Calculated properties

NbO (P-6m2) was studied in DFT (PBEsol) (remark: without LO-TO splitting), where its ω_max(Γ) equals 381 cm⁻¹.